First-principles data

- bare Co(0001), reaction HfCp(OMe)3 → C8H13HfO3* + H* (by C-H scission; HfCp(OMe)3 = (cyclopentadienyl)trimethoxohafnium), 0.84 nm² cell, gas at 10 Pa: transition-state theory on r2SCAN+rVV10 (remark: this method missed its lab check on sticking probabilities; crowded by its periodic images) Arrhenius activation energy of the reaction from the adsorbed state (250 °C) 0.60 eV, log10 of the prefactor of the reaction from the adsorbed state in s⁻¹ (250 °C) 13.0, log10 of the rate constant of the reaction from the adsorbed state in s⁻¹ (250 °C) 7.3, log10 of the reverse rate constant in s⁻¹ (250 °C) 5.1, log10 of the reaction probability per collision (250 °C) 0.0
- vapor-phase abstraction reaction of IrF₆ with hydrogen atoms producing IrF₅ and HF: ωB97M-V//ωB97X-D3(BJ) (remark: this method missed its lab check on transition metals' reaction enthalpies; a ground state's spin is unsure; strong spin-orbit coupling is left out) reaction enthalpy at 298 K -258.7 kJ/mol, Gibbs energy of reaction at 100 °C and 1 bar -285.8 kJ/mol, Gibbs energy of reaction at 200 °C and 1 bar -292.5 kJ/mol, Gibbs energy of reaction at 300 °C and 1 bar -298.9 kJ/mol, Gibbs energy of reaction at 400 °C and 1 bar -305.0 kJ/mol
- gaseous ZrCl3(StBu), name: (tert-butanethiolato)trichlorozirconium: ωB97X-D3(BJ) largest Cl-Zr-S angle 113 degrees
- gaseous Zr(OMe)4(CO), name: carbonyltetramethoxozirconium: ωB97M-V//ωB97X-D3(BJ) O 2p share of the orbital emptied by vertical ionization 79 %, H 1s share of the orbital emptied by vertical ionization 14 %, C 2p share of the orbital emptied by vertical ionization 6 %, root-mean-square radius of the orbital emptied by vertical ionization 2.3 Å
- hexagonal GaN, ruthenium at the gallium position (RuGa), ground-state configuration in each charge state: DFT-HSE06 (remark: not checked against measurements) change in formation energy at a hydrostatic volume change of -1.5% (charge 0) 64 meV, change in formation energy at a hydrostatic volume change of +1.5% (charge 0) -61 meV, change in formation energy at -2% biaxial strain in the (001) plane (charge 0) 224 meV, change in formation energy at +2% biaxial strain in the (001) plane (charge 0) -233 meV, change in formation energy at -1% strain under uniaxial stress along [100] in the most favourable orientation (charge 0) 4 meV, change in formation energy at +1% strain under uniaxial stress along [100] in the most favourable orientation (charge 0) -81 meV
- gas-phase reaction [Zr(SiH3)4]2 → 2 Zr(SiH3)4: PBE0-D3(BJ) (remark: not checked against measurements; a species has a lower, rearranged form) dissociation enthalpy at 298 K 482.3 kJ/mol, reaction entropy at 298 K and 1 bar 352 J/(mol K)
- an extra La atom in amorphous SiBCN with 8% H, charge +1, mean over cells: PBEsol on r2SCAN geometries (remark: not checked against measurements; the glass is a bond-switching model; the guest binds to a flaw of the glass in some cells; a lower path may be missing) barrier to migrate 10 Å from its lowest site 3.20 eV
- gas-phase reaction AlH2(hmds) → AlH2 + hmds, hmds: bis(trimethylsilyl)amido: ωB97M(2)//PBE0-D3(BJ) (remark: not checked against measurements) bond dissociation enthalpy at 298 K 473.8 kJ/mol
- amorphous SiO₂ film surface with an areal OH density of 4.1/nm², reaction O-[C8H11O2Si]* + HfCl4 → O-HfCl3* + [C8H11O2Si]Cl at a full inhibitor layer of trimethoxy(phenyl)silane (bound by SiPh(OMe)3 + H* → SiC8H11O2* + CH4O; 2.1 per nm²), simulation cell cross-section 1.45 nm²: HSE06-D3(BJ)//r2SCAN+rVV10 (remark: not checked against measurements; one patch of a glass that a learned potential made; the slab has a lower form) transition-state energy (relative to the separated reactants) 1.20 eV, activation barrier (from the adsorbed state) 2.60 eV, reaction energy (from the separated reactants to the adsorbed products) 0.12 eV, reaction energy (from the separated reactants to the separated products) 0.80 eV
- adsorbate-free α-Al₂O₃(0001), reaction AlCl3(NH3)* + 3 H* (on O) → Al vacancy holding 3 H + AlCl3(NH3)(g) at a top Al atom (originally bonded to 3 O), 1.37 nm^2 surface supercell: r2SCAN+rVV10 (remark: not checked against measurements; a state may be metastable) desorption energy of the etch product 2.89 eV
- clean Mo(110), surface Mo atom (bonded to 10 Mo, and to C and Co of the adsorbate; 0.1 Å above the adsorbate-free surface's top heavy atom; one of 2 alike) beside intact adsorbed CoCp(CO)2, adsorbed at a surface density of 0.89 × 10¹⁴ per cm²: RPBE ΔSCF on r2SCAN+rVV10 geometries (remark: its lab check passed, but had no case like this) core-level Mo 3d5/2 binding energy (from the Fermi level, calibrated to one measured line) 227.84 eV, core-level Mo 3d5/2 binding-energy shift (relative to the substrate's own line) -0.05 eV
- TiN(111) slab capped by a complete O plane in place of the next N plane, with one O–H bond per three capping O atoms, C atom (in C6H20N3Sn, which has no bond to the surface; bonded to 3 H and N; one of 6 alike) of reacted Sn(NMe2)4 (split into C6H20N3Sn (with H2 from the slab, with no bond to the surface) and C2H7N (with H from the slab, with no bond to the surface)), adsorbed at a surface density of 1.08 × 10¹⁴ per cm²: r2SCAN+rVV10 (remark: an idealized termination; other products may be lower) shortest bond length C-H 1.09 Å, longest bond length C-H 1.10 Å, bond length C-N 1.47 Å, height above the adsorbate-free surface's top heavy atom 2.7 Å
- gaseous MoMe(CO)3, name: tricarbonyl(methyl)molybdenum: ωB97M-V without VV10//ωB97X-D3(BJ) dipole moment 1.94 D
- single Sb atom on freestanding pristine monolayer TaS₂ in the 1H phase, landing site, 48 atoms in the sheet supercell: rev-vdW-DF2 work function (on the atom's side) 5.31 eV
- HN(CH₃)₂ adsorbate on the Si termination of HfSi(210) (axis convention b < c < a): optB88-vdW//rev-vdW-DF2 (remark: the same calculation in rev-vdW-DF2 missed its lab check on binding energies) harmonic free energy of adsorption at 10 Pa (200 °C) -0.30 eV, harmonic free energy of adsorption at 10 Pa (300 °C) -0.05 eV, harmonic free energy of adsorption at 10 Pa (400 °C) 0.19 eV
- two-atom system of uncharged In and Os in free space, classical trajectories on the repulsive branch of the lowest potential curve found, Os impinging on stationary In, laboratory impact energy: scalar-relativistic r2SCAN (remark: not checked against measurements) nuclear stopping cross section (at 266 eV) 688 eV Å², nuclear stopping cross section (at 797 eV) 1340 eV Å², nuclear stopping cross section (at 2657 eV) 2590 eV Å², nuclear stopping cross section (at 7970 eV) 4410 eV Å²